Calculated properties

compound & symmetry & case & measured & theory & remark & result \\
\hline
In$_{2}$Ga$_{3}$Al$_{3}$Sb$_{8}$ & P1, no. 1 & neutral missing aluminum atom (VAl) (site 1 of 3), pure-element reservoirs, 32-atom supercell & - & MACE-MPA-0 (machine-learned potential) & - & energy of formation 1.4 eV \\
CuZnBi & F-43m & - & - & DFT-HSE06 & - & DOS near E$_{F}$ (about ±0.4 eV) 0.277 states/eV per atom \\
TiS2 & P63mc & sheet, 1 layer & - & MACE-MPA-0 (machine-learned potential) & doubtful: it includes the strain energy of another functional's geometry & E$_{form}$ -1.3 eV atom⁻¹ \\
SrPt$_{3}$Si$_{2}$ & P6$_{3}$/mmc, no. 194 & - & - & DFT-r2SCAN & - & unit-cell edge length a 4.197 Å; unit cell dimension c 14.58 Å \\
Cd$_{3}$Y$_{3}$PtCu$_{2}$ & P$\bar{6}$2m, no. 189 & - & - & PET-OMat-S (machine-learned potential) & - & polycrystalline shear modulus in the Voigt-Reuss-Hill approximation 26.95 GPa; Young's modulus (Voigt–Reuss–Hill average) 72.37 GPa; C$_{11}$ 114.9 GPa; C$_{12}$ 56.85 GPa; C$_{13}$ 66.45 GPa; C$_{33}$ 86.49 GPa \\
cobaltkieserite (H$_{2}$CoSO$_{5}$) & - & - & - & vdW-DF-cx & - & theoretical energy of the lowest unoccupied state relative to the highest occupied state 0.141 eV \\
Hf3SiN & - & (110) film, about 10 Å thick (on the ordered crystal's own axes) & - & DFT-r2SCAN & - & work function φ 3.7 eV \\
HfTiSe4 & Pc & - & - & MS0 & doubtful: it includes the strain energy of another functional's geometry & HfSe$_{2}$–TiSe$_{2}$ mixing energy (Pca21 endmembers as reference) 9.238 meV/atom \\
YbRu$_{2}$Ge$_{2}$ & I4/mmm, no. 139 & - & - & DFT-PBEsol & - & DOS near E$_{F}$ (about ±0.4 eV) 3.157 states/eV per atom \\
plutonium & Fddd, no. 70 & (010)-oriented surface, film 4.1 angstroms in thickness & - & optB86b-vdW & doubtful: it includes the strain energy of another functional's geometry & specific surface energy 2.4 J/m² \\
Sn$_{2}$HgBi$_{2}$ & P$\bar{1}$, no. 2 & (100)-oriented surface, film 13.2 angstroms in thickness & - & DFT-r2SCAN & - & theoretical VBM–CBM gap 0.0 eV \\
HfScGe2Sb2 & Imma & - & - & TM & doubtful: it includes the strain energy of another functional's geometry & E$_{form}$ -0.6 eV atom⁻¹ \\
YNi$_{3}$AuB & P$\bar{3}$1m, no. 162 & - & - & PBEsol+DMFT & - & max. long-lived d moment (PM state) 0.039 μB; maximum equal-time d-shell moment 1.021 μB \\
Ru4CoIr7 & C2 & - & - & MACE-MPA-0 (machine-learned potential) & - & E$_{form}$ 0.0 eV atom⁻¹ \\
HP-bismuth oxide & - & germanium-for-bismuth substitution (GeBi) (3-fold site), 1-in-16 replacement & undoped Bi2O3 (P21/c): band gap 2.8 eV (approximate) & N12 & doubtful & theoretical largest energy gap near the Fermi level 0.741 eV \\
IrPt & P4/nmm & (100) surface, 5.5 Å film & - & vdW-DF3-opt2 & doubtful: it includes the strain energy of another functional's geometry & specific surface energy 2.6 J/m² \\